## B22P3S4 (P-3m1)
r²SCAN results
formation energy with respect to competing phases: 11 meV per atom

## Sc₂Ga₃O₆H(OH) (P2/m, No. 10)
HSE results
formation energy with respect to competing phases: 33 meV per atom

## Na₂AgPS₄ (P2₁, No. 4)
r²SCAN results
formation energy with respect to competing phases: 30 meV per atom

## Ni₂Be₃Si (R-3m, No. 166)
r²SCAN results
formation energy with respect to competing phases: 34 meV per atom
DOS at the Fermi level: 0.33 per eV per atom

## Sr2PtAu (Fm-3m)
r2SCAN+rVV10 results
remark: with spin-orbit coupling
formation energy with respect to competing phases: 72 meV per atom

## La2Zn6Ge3 (P-62m)
r²SCAN results
formation energy with respect to competing phases: -18 meV per atom
DOS at the Fermi level: 0.10 per eV per atom

## Pb₄Al₆O₁₂Te (I-43m, No. 217)
r²SCAN results
remark: with spin-orbit coupling
formation energy with respect to competing phases: 48 meV per atom

## Be₄Si₁₁H₂₁ (P-1, No. 2)
r²SCAN results
formation energy with respect to competing phases: 37 meV per atom

## CsAg₃Hg₂SnAs₄Te₂Se₁₀ (P1, No. 1)
r2SCAN+rVV10 results
remark: with spin-orbit coupling
formation energy with respect to competing phases: 31 meV per atom

## LuBiTeO₆ (P2₁2₁2₁, No. 19)
r²SCAN results
formation energy with respect to competing phases: 31 meV per atom

## DyInI₃Br (P2₁/c, No. 14)
r2SCAN+rVV10 results
formation energy with respect to competing phases: 29 meV per atom

## BaLaZnTl (F-43m, No. 216)
r²SCAN results
formation energy with respect to competing phases: 125 meV per atom
DOS at the Fermi level: 0.54 per eV per atom